Formula	Case	Method	Remark	Result
clean monoclinic HfO₂(1̄11) surface	N atom (bonded to 2 C and Si, and to Hf of the surface) of intact adsorbed SiH3(NiPr2), adsorbed at an areal density of 0.76/nm²	HSE06 ΔSCF on r²SCAN+rVV10 geometries	its lab check passed, but had no case like this; at best metastable, as a reacted form is lower	core-level N 1s binding energy (from the vacuum level of the adsorbate-free surface, calibrated to one measured line) 403.38 eV
Si₃N₄(0001) (β phase, NH₂: 6.0 nm⁻², NH: 6.0 nm⁻²)	surface N atom (bonded to H and Si, and to Si of the adsorbate; donating an H bond to N; level with the adsorbate-free surface's top heavy atom) beside the adsorbed product of the step N-Si(SiCl3)Cl2* + H → N-Si(SiCl3)Cl* + HCl (earlier: Si2Cl6 binds at N-H and loses Cl as HCl; SiCl3 = trichlorosilyl), adsorbed at an areal density of 0.67/nm²	r²SCAN ΔSCF on r²SCAN+rVV10 geometries	its lab check passed, but had no case like this; the product may have lower forms	core-level N 1s binding energy (from the vacuum level of the adsorbate-free surface, calibrated to one measured line) 401.61 eV; core-level N 1s binding-energy shift (relative to the substrate's own line) 1.19 eV; initial-state part of the N 1s shift (relative to the substrate's own line) 1.16 eV; final-state (screening) part of the N 1s shift (relative to the substrate's own line) 0.03 eV
α-cristobalite SiO2(101) with 4.9 F per nm²	N atom (bonded to 2 C and Zr; one of 3 alike) of intact adsorbed Zr(NMe2)4, coverage 0.61 per nm²	HSE06 ΔSCF on r²SCAN+rVV10 geometries	its lab check passed, but had no case like this; at best metastable, as a reacted form is lower	core-level N 1s binding energy (from the vacuum level of the adsorbate-free surface, calibrated to one measured line) 403.58 eV
clean (100) surface of TiN	surface N atom (bonded to 5 Ti, and to Si of the adsorbate; 0.1 Å above the adsorbate-free surface's top heavy atom) beside the adsorbed product of the step SiCl3* → SiCl2* + Cl* (earlier: Si2Cl6 dissociates at its bond to SiCl3; SiCl3 = trichlorosilyl), adsorbed at an areal density of 0.86/nm²	r²SCAN ΔSCF on r²SCAN+rVV10 geometries	its lab check passed, but had no case like this; the program warned about the relaxation's electronic state; the product may have lower forms	core-level N 1s binding energy (from the Fermi level, calibrated to one measured line) 397.31 eV; core-level N 1s binding-energy shift (relative to the substrate's own line) 0.09 eV; initial-state part of the N 1s shift (relative to the substrate's own line) -0.04 eV; final-state (screening) part of the N 1s shift (relative to the substrate's own line) 0.13 eV